Calculated properties

CaLa2YRu (space group P4/mmm) was studied in r2SCAN, where its spectral extent of optical hyperbolicity equals 0.00 eV and its average interband contribution to Im(ε) in the 800–2500 nm range equals 35.
Within r2SCAN with spin–orbit coupling, Fr2NaRhF6 (space group Fm-3m) is found to have a SOC-induced split-off energy of the valence band of 0.24 eV, a spin splitting of the valence band of 0.00 meV, a linear spin-splitting coefficient for holes of 0.00 eV Å, a conduction-band spin splitting of 0.00 meV and a spin-splitting strength α in the conduction band of 0.00 eV Å.
Within r2SCAN, V3Ir4Al8 (space group Pm-3m) is found to have a 3d-projected electron count per V site in the occupied bands of 4.1, a centre of gravity of the occupied V 3d states with respect to the Fermi energy of -1.42 eV, a 5d-projected electron count per Ir site in the occupied bands of 8.2, a centre of gravity of the occupied Ir 5d states with respect to the Fermi energy of -3.09 eV, a 3p-projected electron count per Al site in the occupied bands of 2.2 and a centre of gravity of the occupied Al 3p states with respect to the Fermi energy of -3.81 eV.
Within r2SCAN, Pt6CuZn10 (space group P-31m) is found to have an imaginary dielectric function ε_2 (interband only) at 3 eV of 8.2 and an imaginary dielectric function ε_2 (interband only) at 5 eV of 6.5.
Within r2SCAN+rVV10, Sr8Bi5Cl (space group I-4) is found to have an energy above hull (E_hull) of 43 meV/atom, a cohesive energy of the solid of 3.43 eV per atom, a crystallographic density D_x of 5.82 g/cc and a formation enthalpy with spin-orbit coupling of -1.298 eV per atom.
Within r2SCAN, TiPd6Sb (space group P4/mmm) is found to have a Ti 3d partial density of states at the Fermi level per eV per Ti atom of 0.80, a Pd 4d partial density of states at the Fermi level per eV per Pd atom of 0.30, a Sb 5s partial density of states at the Fermi level per eV per Sb atom of 0.017 and a Sb 5p partial density of states at the Fermi level per eV per Sb atom of 0.86.
Within r2SCAN shifted to the HSE06 gap with spin–orbit coupling, BiB3S6 (space group P1) is found to have a 589 nm refractive index along an indicatrix axis inclined at 15° to b of 3.18, a n(589 nm) at 30° from c of 3.52 and a n(589 nm) at 34° from the a axis of 3.77.
Within r2SCAN, Sc5ZrAs6 (space group C2/m) is found to have a plasma energy ħω_p of 3.50 eV, an RMS Fermi velocity of 7.09 ×10⁵ m/s, a product of resistivity and mean free path of 28.8 ×10⁻¹⁶ Ω m², a minimum unscreened plasma frequency of 3.42 eV, a Drude plasma energy (maximum over directions) of 3.62 eV and a product of bulk resistivity and mean free path (ρ_0λ) along the optimal axis of 27.0 ×10⁻¹⁶ Ω m².
MgSi(BO3)2 (space group R-3) was studied in r2SCAN, where its energy above hull (E_hull) equals 61 meV/atom, its cohesive energy of the solid equals 6.36 eV per atom and its crystallographic density D_x equals 3.45 g/cc.
Within r2SCAN, Ca2TiPd3As4 (space group P-4m2) is found to have a μ_0M of 0.013 T and a spin polarization ratio at the Fermi level of 45 %.
AgGa8Al5 (space group I-4) was studied in r2SCAN, where its resistivity–mean free path product along the worst axis equals 15.4 ×10⁻¹⁶ Ω m².
Y2Ru3Si (space group R-3m) was studied in r2SCAN, where its ΔE_f equals -0.54 eV per atom.
Na15Pb4 (space group I-43d) was studied in r2SCAN, where its d ln μ/d ln V of the magnetic moment μ equals 2.38 and its bulk modulus (K) equals 14.6 GPa.
Within r2SCAN, CoPdPt (space group Cmcm) is found to have an average Bader volume of Co of 9.8 Å^3, an average Bader volume of Pd of 14.8 Å^3 and an average Bader volume of Pt of 17.1 Å^3.
Within r2SCAN, LaAgO3 (space group R-3c) is found to have a V_zz(Ag) of 1.33 ×10²¹ V/m², an EFG asymmetry parameter η at the Ag site of 0.00, a V_zz(La) of 15.4 ×10²¹ V/m², an EFG asymmetry parameter η at the La site of 0.00, a magnitude of e²qQ/h at the La site of 76.7 MHz and a highest La NQR frequency of 16.4 MHz.
TiNi2Al3 (space group P4/mmm) was studied in r2SCAN, where its 3d-projected electron count per Ti site in the occupied bands equals 3.0, its centre of gravity of the occupied Ti 3d states with respect to the Fermi energy equals -1.35 eV, its 3d-projected electron count per Ni site in the occupied bands equals 9.0, its centre of gravity of the occupied Ni 3d states with respect to the Fermi energy equals -2.37 eV, its 3p-projected electron count per Al site in the occupied bands equals 2.4 and its centre of gravity of the occupied Al 3p states with respect to the Fermi energy equals -3.99 eV.